Within HSE06 on r²SCAN geometries, a Ga atom (bonded to 4 O at 1.83 to 1.90 Å) (the higher in coupling of 2 such) in InGaZnO4 (amorphous, low density, 5.53 g/cm³) (defect-free quenched configuration #5) (remark: such values missed their lab check; a learned potential made the glass; the sign means little, as η is near 1) is found to have a nuclear quadrupole coupling constant C_Q of ⁷¹Ga of -10.7 MHz.